First-principles data

At the r²SCAN level, PtPdLi$_{2}$ (space group #187) shows an energy of formation of -0.5 eV per atom.
At the r2SCAN+rVV10 level, K3Pd2As4 (space group Amm2) shows an energy of formation of -0.5 eV per atom.
According to HSE06+D3, ScHBrF (space group #36) has an energy of formation of -2.1 eV per atom.
According to r²SCAN, Ru$_{3}$LaGe$_{2}$ (space group #191) has an energy of formation of -0.5 eV per atom.